Computed values

glassy InGaZnO4, In atom (bonded to 6 O; 2.65 Å from the defect) at an O vacancy holding two H (charge +2; as one H on metal and a hydroxyl; the missing O was bonded to 3 In and 1 Zn; nearest metals In at 1.8 Å, Zn at 2.0 Å, In at 2.4 Å, In at 2.6 Å and Ga at 3.5 Å) | LAK on r2SCAN geometries (remark: such values missed their lab check, which had only other elements; a learned potential made the glass; includes a lasting rearrangement of the glass) | ¹¹⁵In quadrupole coupling C_Q (eQV_zz/h): -397 MHz